Simulation summary

## α-cristobalite SiO2(101) slab bearing 4.9 single silanols (≡Si-OH) per square nanometer of surface, band of the symmetric Si-C stretch of CH3 bonded to Si (mixed with the symmetric Si-O stretch of O bonded to two Si; one mode per cell) at the reacting site before the step O-SiMe3* + HfCl4 → O-HfCl3* + SiMe3Cl (earlier: SiMe3(NMe2) binds at O-H and loses NMe2 as HNMe2), 1.6 nm² cell
r2SCAN+rVV10 results
remark: such values missed their lab check in r2SCAN+rVV10; less sure, as it couples to atoms that were held
harmonic normal-mode frequency: 600 cm^-1
harmonic frequency ω of the deuterated analog (D for H): 545 cm^-1